First-principles data

| Crystal | Space group | Case | Method | Remark | Result |
|---|---|---|---|---|---|
| orthorhombic germanium monoselenide | - | Bi_Se | r2SCAN+rVV10 with HSE06 band edges | such peaks were too low in GaN; this method missed its lab check on levels | emission peak energy for radiative electron capture in charge state 0 0.91 eV |
| Al2SbAs | P-4m2 | C_Al, an ordered alloy | r2SCAN+rVV10 with HSE06 band edges | such peaks were too low in GaN; this method missed its lab check on levels | peak photon energy emitted if hole capture by the 0 charge state is radiative 0.69 eV |
| HfO2 | P42/nmc | interstitial Co | r2SCAN with HSE06 band edges | a lower state may be missing; such peaks were too low in GaN | emission peak energy for radiative electron capture in charge state +2 2.18 eV |
| MgZn3Se4 | P-43m | interstitial Cr, an ordered alloy | r2SCAN with HSE06 band edges | a lower state may be missing; such peaks were too low in GaN | emission peak energy for radiative electron capture in charge state +2 1.30 eV |
| macedonite (lead titanium oxide) | - | Ce_Ti | r2SCAN with HSE06 band edges | a charge may not be stable; such peaks were too low in GaN; not checked against measurements | peak photon energy emitted if hole capture by the -1 charge state is radiative 1.75 eV |
| cadmium(II) telluride | - | Ru_Cd | r2SCAN+rVV10 with HSE06 band edges | such peaks were too low in GaN | emission peak energy for radiative electron capture in charge state +1 0.64 eV |
| gallium(III) phosphide | - | Pt_i | r2SCAN with HSE06 band edges | a lower state may be missing; such peaks were too low in GaN | emission peak energy for radiative electron capture in charge state +1 1.59 eV |
| 2H-molybdenum(IV) selenide | - | Ir_Mo | r2SCAN+rVV10 with HSE06 band edges | a lower state may be missing; such peaks were too low in GaN | emission peak energy for radiative electron capture in charge state +1 0.69 eV |